Computed values

ordered ZnS0.25Se0.75 [P3m1, #156] / HSE06 / lattice constant a 3.979 Å / lattice constant c 13.05 Å / density 4.924 g/cm³ / mean distance to the nearest neighbour 2.421 Å / shortest distance between two atoms 2.353 Å
silver iron oxide AgFeO2, (001) thin film, film thickness ~10 Å, plane indexed on the ordered lattice, Na replacing the outermost Ag atoms / HSE06 (remark: doubtful: the run may have ended in a false, metastable or unconverged electronic or spin state) / net magnetic moment 0.50 μB per atom
Ba2SrB2O6 [C2/m, #12], Cu_i^0 defect, 33-atom simulation cell / r2SCAN+rVV10 / calculated widest gap near the Fermi level 3.467 eV / calculated gap between filled and empty levels 0.000 eV
Tl2SeI4 (101) [I4/mmm, #139], 5.9 Å thin film / r2SCAN+SOC / electron affinity 3.83 eV
tetragonal SrMoO4 / HSE06 / hole mass (harmonic mean over directions) 2.575 m_e
cobalt nickel silicide CoNiSi4 [Pmmn, #59], (100) slab, 5.6 Å thin film / PBEsol / work function 4.95 eV
Be2MgZnGe4N8 [Pm, #6] / PBEsol / volume 10.4 Å³ per atom
ZnCrPO5 [P-1, #2], Au_Zn defect, 1 out of 4 / r2SCAN+rVV10 / calculated widest gap near the Fermi level 1.579 eV / calculated gap between filled and empty levels 0.307 eV
SnB2TiO6 [R-3, #148], Hf_Ti defect, 1 out of 4 / HSE06 / substitution energy -1.24 eV
Sc2SbSe (10-10) [R-3m, #166], 10.2 Å thin film / HSE06 / calculated band gap 0.00 eV
TiHfCN (110) [P4/mmm, #123], 8.8 Å thin film / PBEsol / calculated band gap 0.00 eV
Li2TiN2 [P-3m1], neutral H interstitial, 45-atom cell / AK13 / net spin moment of the cell 1 μB / largest spin moment on one atom 0.208 μB